Simulation summary

Q: What does r²SCAN give for an In atom (bonded to 6 O at 2.13 to 2.38 Å) in amorphous multicomponent oxide with In, Ga and Zn cations in a mole ratio of 4:2:3 (defect-free, melt-quenched sample 4) (remark: such values missed their lab check, which had only other elements; a learned potential made the glass)?
A: The indium-115 quadrupolar coupling C_Q is 234 MHz and the asymmetry parameter of the nuclear quadrupole interaction is 0.59.

Q: What does HSE06 ΔSCF on r²SCAN+rVV10 geometries give for a C atom (in CH3AlCl; bonded to 3 H and Al) of reacted AlMe2Cl (split into CH3AlCl (on O) and CH3 (on O)) on InGaZnO4 (amorphous, bare surface) (surface coverage 0.86 nm⁻²) (remark: its lab check passed, but had no case like this; one small patch, and a learned potential made the glass; other products may be lower)?
A: The C 1s XPS binding energy referred to the vacuum level of the surface before adsorption and calibrated to a single measured peak is 289.48 eV.

Q: What does scalar-relativistic LDA give for the isolated neutral Ca–La diatomic system (energies in the center-of-mass system, collision at zero impact parameter, lowest state found) (remark: not checked against measurements)?
A: The minimum internuclear distance at a collision energy of 1 eV is 2.151 Å, the minimum internuclear distance at a collision energy of 3 eV is 1.988 Å, the minimum internuclear distance at a collision energy of 10 eV is 1.730 Å, the minimum internuclear distance at a collision energy of 30 eV is 1.451 Å, the minimum internuclear distance at a collision energy of 100 eV is 1.133 Å and the minimum internuclear distance at a collision energy of 300 eV is 0.861 Å.

Task: estimate the r²SCAN result for O3SrTi (No. 221) (Pm-3m perovskite, shear plane (001), shear direction [110], all other stresses zero) (remark: in r2SCAN the structure is unstable, or nearly so, even before it's strained).
Answer: strain perpendicular to the slip plane at a shear strain of 21% 2.3 %, strain perpendicular to the slip plane at a shear strain of 24.5% 3.5 %, strain perpendicular to the slip plane at a shear strain of 28% 5.3 %, strain perpendicular to the slip plane at a shear strain of 31.5% 7.7 %, strain perpendicular to the slip plane at a shear strain of 35% 10.8 % and strain perpendicular to the slip plane at a shear strain of 38.5% 14.2 %

Q: What does ωB97M-V//ωB97X-D3(BJ) give for gaseous SeH(OtBu) (name: (tert-butoxo)hydridoselenium) (remark: not checked against measurements)?
A: The vertical ionization energy is 8.82 eV and the EA (adiabatic) is 0.61 eV.

Q: What does ωB97M-V//ωB97X-D3(BJ) give for the gas-phase dissociative electron attachment e⁻ + LaCl2(NHMe) → LaCl2⁻ + NHMe (remark: not checked against measurements)?
A: The 0 K thermochemical limit for the reaction is 2.72 eV.

Q: What does ωB97X-D3(BJ) give for gaseous S(OH) (name: hydroxosulfur)?
A: The zero point energy (ZPE) is 0.365 eV.

Task: estimate the r²SCAN+rVV10 result for the reaction [C6H5N]H* + Ta(NMe2)5 → [C6H5N]Ta(NMe2)4* + HNMe2 (Ta(NMe2)5 = pentakis(dimethylamido)tantalum) at a full inhibitor layer of aniline (bound by aniline → C6H6N* + ½ H2; 1.9 per nm²), less one molecule per cell, on Ru(0001) (clean surface) (simulation cell cross-section 1.57 nm²).
Answer: min of the two reacting H-N distances at the TS 1.32 Å, longer forming-or-breaking H-N distance at the TS 1.34 Å, min of the two reacting Ta-N distances at the TS 2.32 Å and longer forming-or-breaking Ta-N distance at the TS 2.37 Å

Task: estimate the scalar-relativistic r²SCAN result for the isolated neutral Cl–Ar diatomic system (most stable electronic state found, E = 0 for the dissociated atoms) (remark: not checked against measurements).
Answer: E_int at R = 1 Å 86.15 eV, E_int at R = 1.1 Å 55.61 eV, E_int at R = 1.2 Å 36.73 eV, E_int at R = 1.3 Å 25.11 eV, E_int at R = 1.4 Å 17.99 eV and E_int at R = 1.5 Å 12.80 eV

Q: What does rev-vdW-DF2 on r²SCAN+rVV10 geometries give for one He atom in amorphous-phase ZrO2 (most favorable site in one cell, center to nearest glass atom 2.2 Å before insertion, shortest contact after insertion 2.33 Å for He–O) (remark: not checked against measurements; a learned potential made the glass)?
A: The energy of solution from the gas phase (negative if energetically favourable) is 0.38 eV.

Task: estimate the transition-state theory on ωB97M-V//r²SCAN+rVV10 result for the reaction GeH2(g) + H* → GeH3* (insertion in a surface bond) at a surface Si atom at a step's edge on hydrogen-passivated silicon (001) 2×1 surface having SB steps without rebonded edge atoms (periodic surface cell, 4.73 nm²) (remark: not checked against measurements).
Answer: log10 of the surface reaction rate constant in s⁻¹, starting from the adsorbed state, at 800 °C 10.8 and log10 of the surface reaction rate constant in s⁻¹, starting from the adsorbed state, at 1000 °C 11.1

Q: What does r²SCAN+rVV10 give for AbA/BcB/CaC-stacked 3-layer MoS2 (sites labeled bottom to top, uppercase for anions and lowercase for cations)?
A: The interlayer distance between the facing atomic planes of layers 1 and 2 from the bottom is 3.103 Å and the interlayer distance between the facing atomic planes of layers 2 and 3 from the bottom is 3.103 Å.